{"compound": "NiGe on AlGaSb2(001)", "method": "r²SCAN with HSE06 band edges", "remark": "this method failed a lab check: a barrier's change between two contacts on one III–V crystal; this method failed a lab check: a barrier's change between two nitrides or other such compounds on Si or Ge", "Φ_Bn [eV]": 0.46, "Φ_Bp [eV]": 0.39}
{"compound": "SrHfₓTi₁₋ₓO₃ (x = 0.5)/KTaO₃ on a (001) SrHf₀.₅Ti₀.₅O₃ substrate", "method": "a dielectric-dependent hybrid + spin-orbit coupling", "valence band lineup (SrHf₀.₅Ti₀.₅O₃ measured from KTaO₃) [eV]": -0.134, "calculated band gap E_g of SrHf₀.₅Ti₀.₅O₃ [eV]": 4.728, "calculated band gap E_g of KTaO₃ [eV]": 3.755}